Calculated properties

monoclinic ordered Zn₁.₅Cd₀.₅OS [C2], (001) plane strained biaxially by +1% by GW (G0W0@HSE06) => calculated minimum direct band gap 2.556 eV
monoclinic Na₂TlInBr₄ [P2/m], uniaxial strain ∥ [100]: -3% by PBEsol => calculated minimum direct band gap 2.438 eV
C40 CrSi₂, ε = +4.5% along [112̄0], all other strain components zero by HSE06 => calculated minimum direct band gap 1.499 eV, strain energy 29.67 meV atom⁻¹, uniaxial stress (tension positive) 17.41 GPa [experimental value: unstrained CrSi2 (P6222): smallest direct gap 0.67 eV (optical absorption)]
monoclinic Ba₄PI₄Br [C2/m] by vdW-DF-cx => calculated minimum direct band gap 1.939 eV
orthorhombic Cs₂KNaOI₂ [Immm], (001) plane strained biaxially by -1.2% by B3LYP+SOC => calculated minimum direct band gap 3.194 eV
monoclinic Lu₂S₃ [C2/c] by optB88-vdW => calculated minimum direct band gap 1.681 eV
InAl3PAs3 [Pmm2], -3% uniaxial strain along [010], other dimensions held by DD-r2SCANH => calculated minimum direct band gap 2.046 eV
monoclinic Rb₂AuAgTe₂ [C2/m] by HSE06 => calculated minimum direct band gap 2.316 eV
trigonal BeS [P3̄m1] by HSE06+D3(BJ) => calculated minimum direct band gap 5.778 eV
Al4P2AsSb [R3m], at 4 GPa by HSE06 => calculated minimum direct band gap 1.496 eV
rhombohedral YAlO₃ [R3̄c] by DD-RSH-CAM => calculated minimum direct band gap 8.374 eV
monoclinic P₂Se [P2₁/m], (001) plane strained biaxially by -0.75% by HSE06+D3(BJ) => calculated minimum direct band gap 0.874 eV, strain energy 1.243 meV atom⁻¹, average in-plane stress (σxx + σyy)/2 (tensile > 0) -1.260 GPa
tetragonal ordered GaP₀.₂₅As₀.₅Sb₀.₂₅ [I4̄2m] by HISS+SOC => calculated minimum direct band gap 1.488 eV
monoclinic SbGaSe₂Te [Cm] by HSE06+D3(BJ) (remark: doubtful: it relaxed to a cell whose proportions differ from the given one's by over 8%) => calculated minimum direct band gap 0.102 eV
K2CdTe2 [Ibam] by HSE06 => calculated minimum direct band gap 2.667 eV
hexagonal BaHSBr [P6₃mc], using the BaHSI cell parameters by HSE06 => calculated minimum direct band gap 4.988 eV